DFT results

CoPt2Ge4 in C2/m, monoclinic, (110)-oriented surface, slab thickness = 9.5 Å by HSE12 (remark: doubtful: it includes the strain energy of another functional's geometry) → surface energy 1.23 J/m2
YScPd4Sn2 in R-3m, (11-20) surface, 11.6 Å film by PBEsol → surface energy 1.21 J/m2